Computed values

When Ba2CuAg3Sb4 in P-4m2 is calculated with r²SCAN+rVV10, the occupation n_5p per Ba atom is 6.0, the Ba 5p-band center vs. E_F (occupied states) is -13.74 eV, the occupation n_3d per Cu atom is 9.8, the Cu 3d-band center vs. E_F (occupied states) is -2.54 eV, the occupation n_4d per Ag atom is 9.8 and the Ag 4d-band center vs. E_F (occupied states) is -5.12 eV.
When Mo2O12P3Sr in P-1, triclinic is calculated with r²SCAN+U, the occupation n_4d per Mo atom is 3.8, the normalized first moment of the occupied Mo 4d projected density of states about the VBM is -3.30 eV, the occupation n_3p per P atom is 1.0, the normalized first moment of the occupied P 3p projected density of states about the VBM is -6.42 eV, the occupation n_2p per O atom is 5.0 and the normalized first moment of the occupied O 2p projected density of states about the VBM is -4.23 eV.
When CuSbS3 in R-3 is calculated with r²SCAN+rVV10, the occupation n_3d per Cu atom is 9.7, the normalized first moment of the occupied Cu 3d projected density of states about the VBM is -1.96 eV, the occupation n_5s per Sb atom is 1.5, the normalized first moment of the occupied Sb 5s projected density of states about the VBM is -10.41 eV, the occupation n_5p per Sb atom is 2.5 and the occupation n_3p per S atom is 4.6.
We ran DFT-r2SCAN on GaPd6Sn2 in P-62m, hexagonal and found that its occupation n_5s per Sn atom is 1.3, its Sn 5s-band center vs. E_F (occupied states) is -8.02 eV, its occupation n_5p per Sn atom is 2.6 and its Sn 5p-band center vs. E_F (occupied states) is -3.74 eV.
When SnTe4U in Cmc21, orthorhombic is calculated with r²SCAN+rVV10, the occupation n_6d per U atom is 2.6, the occupation n_5f per U atom is 2.9, the normalized first moment of the occupied U 5f projected density of states about the VBM is -0.74 eV, the occupation n_5s per Sn atom is 1.9, the normalized first moment of the occupied Sn 5s projected density of states about the VBM is -5.81 eV and the occupation n_5p per Sn atom is 2.0.
We ran DFT-r2SCAN on Fe2Pd8Pt in C2/m, monoclinic and found that its occupation n_3d per Fe atom is 6.3, its Fe 3d-band center vs. E_F (occupied states) is -3.98 eV, its occupation n_4d per Pd atom is 9.3, its Pd 4d-band center vs. E_F (occupied states) is -2.85 eV, its occupation n_5d per Pt atom is 9.0 and its Pt 5d-band center vs. E_F (occupied states) is -2.77 eV.
When O6PuRb2Tl3 in C2/m, monoclinic is calculated with r²SCAN+U, the occupation n_4p per Rb atom is 5.9, the normalized first moment of the occupied Rb 4p projected density of states about the VBM is -9.99 eV, the occupation n_6s per Tl atom is 1.7, the normalized first moment of the occupied Tl 6s projected density of states about the VBM is -3.72 eV, the occupation n_6p per Tl atom is 0.7 and the normalized first moment of the occupied Tl 6p projected density of states about the VBM is -2.51 eV.
When In3SZr5 in P63/mcm, hexagonal is calculated with DFT-r2SCAN, the occupation n_4d per Zr atom is 3.0, the Zr 4d-band center vs. E_F (occupied states) is -1.82 eV, the occupation n_5s per In atom is 1.1, the In 5s-band center vs. E_F (occupied states) is -5.86 eV, the occupation n_5p per In atom is 2.4 and the In 5p-band center vs. E_F (occupied states) is -1.95 eV.
We ran DFT-r2SCAN on HfNi2Si2 in I4/mmm, tetragonal and found that its occupation n_5d per Hf atom is 3.2, its Hf 5d-band center vs. E_F (occupied states) is -3.02 eV, its occupation n_3d per Ni atom is 8.9, its Ni 3d-band center vs. E_F (occupied states) is -2.59 eV, its occupation n_3p per Si atom is 3.1 and its Si 3p-band center vs. E_F (occupied states) is -4.42 eV.
When VNi15Sn4 in P4/mmm is calculated with DFT-r2SCAN, the occupation n_3d per V atom is 3.9, the V 3d-band center vs. E_F (occupied states) is -2.98 eV, the occupation n_3d per Ni atom is 8.9, the Ni 3d-band center vs. E_F (occupied states) is -2.02 eV, the occupation n_5s per Sn atom is 1.5 and the Sn 5s-band center vs. E_F (occupied states) is -8.73 eV.
When Cl9Cs3Hg2Pb in P-3m1, trigonal is calculated with r²SCAN+rVV10, the occupation n_5p per Cs atom is 6.0, the normalized first moment of the occupied Cs 5p projected density of states about the VBM is -7.40 eV, the occupation n_6s per Pb atom is 1.9, the normalized first moment of the occupied Pb 6s projected density of states about the VBM is -6.51 eV, the occupation n_6p per Pb atom is 1.3 and the occupation n_5d per Hg atom is 10.
When ZnGaAl in Amm2 is calculated with DFT-r2SCAN, the occupation n_3d per Zn atom is 9.9, the Zn 3d-band center vs. E_F (occupied states) is -7.89 eV, the occupation n_4s per Ga atom is 1.3, the Ga 4s-band center vs. E_F (occupied states) is -5.89 eV, the occupation n_4p per Ga atom is 2.3 and the Ga 4p-band center vs. E_F (occupied states) is -4.14 eV.